Simulation summary

When a neutral vacant Nb site in NbWSSe₃ (P3m1) (24 atoms per supercell) is calculated with r2SCAN+D3(BJ), the electronic DOS in a window of about ±0.4 eV centered on the Fermi energy is 0.283 states/eV per atom.
We ran DFT-PBEsol on ordered Sc₀.₇₅Al₀.₂₅N (R-3m) and found that its lattice constant a is 3.100 Å and its c-axis lattice parameter is 30.20 Å.
We ran DFT (LDA) on Y₂O₃(0001) surface (R-3c) (15.2 Å thick) (remark: doubtful: it includes the strain energy of another functional's geometry) and found that its surface energy γ is 1.66 J m⁻². In experiments on Y2O3 (cubic, Ia-3), the mean surface energy is 1.66 J/m² (surface enthalpy).
We ran PBE+D3(BJ) on a 2D form of BiNbC₂ (R3m) (3 ML) and found that its cleaving energy is 0.61 J m⁻².
When a neutral W vacancy (site 1 of 2) in WMoN2 (P3m1) (32-atom cell) is calculated with DFT (LDA), the electronic DOS in a window of about ±0.4 eV centered on the Fermi energy is 0.350 states/eV per atom.
When ordered CdS₀.₅Se₀.₅ (P4/mmm) is calculated with MACE-MPA-0 (machine-learned potential), the formation energy per atom is -0.49 eV atom⁻¹.
When Ge₂Sn(11-20) surface (P-3m1) (6.3 Å slab, dangling bonds saturated with H) is calculated with DFT-PBEsol, the distance between the slab's top and bottom atomic planes, not counting H is 4.297 Å and the d_min (non-H atoms only) is 2.445 Å.
When CaMg₉Fe₂ (P6/mmm) is calculated with DFT (LDA) (remark: doubtful: it includes the strain energy of another functional's geometry), the formation energy per atom is 0.22 eV atom⁻¹.
When GeSiO4 (Pmn21) is calculated with MACE-MPA-0 (machine-learned potential), the volume is 8.9 Å³/atom.
We ran PW91 on IrNiGe₂(100) surface (Pmn2₁) (3.6 Å thick) and found that its WF is 4.60 eV.
When ZnCdIn₂Al₂O₈ (Imm2) is calculated with DFT-PBE, the electron band mass is 0.23 m_e.
When a N-for-O substitution (4-fold site) in monoclinic ZrO₂ (on 1 of 16 sublattice sites) is calculated with DFT-PBE, the lattice constant a is 5.160 Å, the lattice constant b is 5.287 Å, the c-axis lattice parameter is 5.405 Å, the average distance from the dopant site to its 4 nearest neighbors is 2.251 Å and the atomic volume change ΔΩ/Ω0 is 0.629 %.
When Sr₂ZrTiO₆(100) surface (I4/m) (5.6 Å thick) is calculated with LDA+U (remark: doubtful: it includes the strain energy of another functional's geometry), the surface energy γ is 1.44 J m⁻².
When a neutral Al vacancy (site 1 of 3) in Al3B5N8 (Cm) (32-atom cell) is calculated with DFT (LDA) (remark: doubtful: the moment doesn't fit the electron count, so bands are partly filled on this k-mesh), the total spin moment per cell is 1.125 Bohr magnetons and the largest local magnetic moment (spin contribution) is 0.269 Bohr magnetons.
When a Ga-for-Co substitution in costibite (CoSbS) (on 1 of 8 sublattice sites) is calculated with revPBE (remark: doubtful: the average over energy may be far from the value at the Fermi level itself, and can even change the other way), the electronic DOS in a window of about ±0.4 eV centered on the Fermi energy is 0.289 states/eV per atom.
When the (110) surface of tetragonal SiS2 (I-42d) (9.5 Å film) is calculated with DFT-PBE, the surface energy γ is 0.56 J m⁻².
We ran DFT-r2SCAN on a neutral C-on-Mo antisite defect (site 1 of 2) in MoSi₂C₃ (P3m1) (48 atoms per supercell) and found that its average outward movement of the atoms coordinating the defect site is -0.414 Å and its maximum host-atom displacement is 0.572 Å.
When a 2D form of Sc₂Te₃ (R-3m) (2 ML) is calculated with LAK, the calculated lowest direct bandgap is 1.385 eV.
When a neutral Si interstitial in SiSn (P1) (24-atom cell) is calculated with DFT-PBEsol, the maximum host-atom displacement is 1.542 Å.
We ran PBE+D3(BJ) on the (11-20) surface of CdBeSeTe (P3m1) (10.4 Å film) and found that its electron affinity is 3.72 eV.
We ran DFT-PBEsol on a sheet of HfTiS2Se2 (Pm) (1 layer) (remark: doubtful) and found that its electronic DOS in a window of about ±0.2 eV centered on the Fermi energy is 0.125 states/eV per atom.
We ran DFT-PBE on the (11-20) surface of α-Mg3Bi2 (P-3m1) (4.7 Å film) and found that its ionization potential is 4.34 eV.
We ran DFT-PBE on the (110) surface of zircon-type LuVO4 (I41/amd) (7.5 Å film) and found that its electron affinity is 4.92 eV.
We ran DFT-r2SCAN on D0a TaNi₃ and found that its formation energy per atom is -0.33 eV atom⁻¹.
When Ni₂AuInBi(11-20) surface (P3m1) (8.7 Å thick) is calculated with DFT (LDA), the WF is 4.55 eV.
We ran MACE-MPA-0 (machine-learned potential) on a neutral Lu vacancy in LuNbO4 (P2/c) (24-atom cell, from the pure elements) and found that its defect formation enthalpy ΔHf is 13.08 eV.
When Mg₄AgAu₃ (Im-3m) is calculated with DFT-r2SCAN, the calculated E_gap is 0.00 eV.
When anti-K2NiF4-type Ca₄As₂O(100) surface (11.2 Å thick) is calculated with PET-MAD-S 1.6 (machine-learned potential), the surface energy γ is 1.05 J m⁻².
When B₂PN (P-4m2) is calculated with SCAN, the volume is 8.7 Å³/atom.
We ran DFT-PBEsol on the (100) surface of Re3Ir (I4/mmm) (7.7 Å film) and found that its average nearest-neighbor distance ⟨dNN⟩ is 2.591 Å, its separation of the film's two opposite outermost atomic planes is 5.624 Å and its min. internuclear distance is 2.568 Å.
We ran DFT-PBEsol on a Bi-for-Ge substitution (site 1 of 2) in ordered Sn₀.₂₅Ge₀.₇₅Se₂ (P-4) (on 1 of 6 sublattice sites) and found that its c-axis lattice parameter is 10.17 Å, its average distance from the dopant site to its 4 nearest neighbors is 2.747 Å and its atomic volume change ΔΩ/Ω0 is 1.218 %.
When a Sb-for-Ge substitution (4-fold site) in Ge₂SiN₄ (R3m) (on 1 of 8 sublattice sites) is calculated with PET-OMat-S (machine-learned potential), the energy of substitution is 2.25 eV.